LDA gives Ni₂PdSn₂ (P3m1, #156) a N(E) within ~0.2 eV of E_F of 0.456 states/eV per atom. SCAN predicts that PdPt₂AgO₆ (Cmmm, #65) (+2.4% biaxial strain in the (001) plane) has a N(E) within ~0.2 eV of E_F of 0.392 states/eV per atom. r²SCAN gives In₄Pb₃ (R-3m, #166) (on the lattice of In4Sn3) a N(E) within ~0.2 eV of E_F of 0.538 states/eV per atom. WC predicts that Cu₅Pb (C2/m, #12) has a N(E) within ~0.2 eV of E_F of 0.298 states/eV per atom. GGA-PBEsol gives Nb3TaTi4 (P4/mmm) (on the lattice of Nb3TaMo4) a N(E) within ~0.2 eV of E_F of 1.807 states/eV per atom. HSE03 gives ScMnFe₂C (P4/mmm, #123) a N(E) within ~0.2 eV of E_F of 0.369 states/eV per atom, a DOS spin polarization near E_F of -8.25 % and a largest local magnetic moment (spin contribution) of 3.084 Bohr magnetons. r²SCAN gives CsReCl6 (R-3m) (at 3 GPa) (remark: doubtful: the average over energy may be far from the value at the Fermi level itself, and can even change the other way) a N(E) within ~0.2 eV of E_F of 0.468 states/eV per atom. SG4 predicts that Hf₂Nb₃Te₄ (Cm, #8) (+3.6% shear strain between [001] and [010]) has a N(E) within ~0.2 eV of E_F of 0.434 states/eV per atom. WC predicts that Nb5Se4 (I4/m) has a N(E) within ~0.2 eV of E_F of 0.557 states/eV per atom. mBEEF gives B8 aluminium arsenide (-2% biaxial strain in the (0001) plane) a N(E) within ~0.2 eV of E_F of 0.176 states/eV per atom, an average Fermi velocity of 6.716 10⁵ m/s and a mean biaxial stress (tension positive) of -3.708 GPa. MS0 predicts that Ba₆MgPbO₂ (Fm-3m, #225) (+1% biaxial strain in the (001) plane) has a N(E) within ~0.2 eV of E_F of 0.883 states/eV per atom. optB88-vdW gives NbWMoS₆ (Cm, #8) a N(E) within ~0.2 eV of E_F of 0.325 states/eV per atom.